Simulation summary

Co3Zn (Fm-3m), (100) facet, alternate slab termination by r2SCAN -> surface energy 2.23 J/m²
Fe2Co3Ge (P-3m1), (11-20) facet by r2SCAN -> surface energy 2.24 J/m²
BaSr3Ag4Bi4 (C2/m), (001) facet by r2SCAN+rVV10 -> surface energy 0.69 J/m²
RbK2LiGe2Si2 (Pmmn), (110) facet by r2SCAN -> surface energy 0.24 J/m²
MgB4O6F2 (P41212), (001) facet by r2SCAN+rVV10 -> surface energy 0.81 J/m²
IrAlSi (Pnma), (301) facet by r2SCAN -> surface energy 1.16 J/m²
VP (vanadium phosphide) (I41md), (102) facet by r2SCAN -> surface energy 2.24 J/m²
Cr4Pd (I4/m), (121) facet by r2SCAN+rVV10 -> surface energy 2.27 J/m²
In2SbAs (P3m1), (11-21) facet by r2SCAN+rVV10 -> surface energy 0.65 J/m²
Li2VMo3N6 (P63/mcm), (11-20) surface by r2SCAN -> surface energy 2.39 J/m²
Cs4MnCl6 (P4/mnc), (301) facet by r2SCAN+U+rVV10 (remark: perhaps lowered by a distortion) -> surface energy 0.23 J/m²
Nb10V14InSn7H2 (Cmmm), (110) facet by r2SCAN -> surface energy 1.84 J/m²
Mn2BeSi3 (P4mm), (001) facet, spin-restricted by r2SCAN (remark: may be polar) -> surface energy 2.62 J/m²
Hg2SnSiAs4 (I-4), (101) facet by r2SCAN+rVV10 -> surface energy 0.67 J/m²
LiO2 (Pbca), (100) surface by r2SCAN (remark: perhaps lowered by a distortion) -> surface energy 0.13 J/m²
TiNb2O6 (P321), (11-21) facet by r2SCAN -> surface energy 1.07 J/m²
ZnSnSb2 (zinc tin antimonide) (I-42d), (213) facet by r2SCAN+rVV10 (remark: may be polar) -> surface energy 0.71 J/m²
HfMnSiH (P4/nmm), (103) surface by r2SCAN -> surface energy 1.65 J/m²
Cs3AgI2 (P-3m1), (10-10) facet by r2SCAN -> surface energy 0.15 J/m²
YRhSb (Pnma), (101) facet by r2SCAN -> surface energy 1.12 J/m²
TcAlC2 (P63/mmc), (10-14) facet by r2SCAN -> surface energy 2.65 J/m²
blue vitriol (CuSO4·5H2O), (102) facet by r2SCAN+rVV10 -> surface energy 0.31 J/m²
CsPN2 (C2/c), (010) facet by r2SCAN -> surface energy 0.19 J/m²
Mo4As3 (C2/m), (20-1) facet by r2SCAN (remark: perhaps lowered by a distortion) -> surface energy 1.28 J/m²
SbAs (antimony arsenide) (R-3m), (0001) facet by r2SCAN+D4 -> surface energy 0.24 J/m²
pyrite-type iron diselenide, (100) facet, spin-restricted by r2SCAN+rVV10 -> surface energy 1.20 J/m²
LiBi2OsO6 (R3), (20-25) surface by r2SCAN -> surface energy 0.70 J/m²
Fe3IrO6 (Ia-3), (110) facet by r2SCAN -> surface energy 1.46 J/m²
ZrOsSi (P-62m), (11-22) surface by r2SCAN -> surface energy 2.50 J/m²
Zn2SiO4 (P4122), (112) surface by r2SCAN -> surface energy 1.31 J/m²
LiFe2Mo3N6 (Cmcm), (012) surface by PBEsol -> surface energy 2.06 J/m²
Sr2Tc3O8 (Cmmm), (102) surface by r2SCAN -> surface energy 1.54 J/m²